{"compound": "Sr2HfS4", "space_group": "Pbam", "system": "+1% uniaxial strain along [010], other dimensions held", "method": "hybrid DFT (HSE06)", "computed energy gap [eV]": 2.47}
{"compound": "Ga₃N₄Y", "space_group": "I4̄2m", "method": "DFT-LDA", "computed energy gap [eV]": 1.84}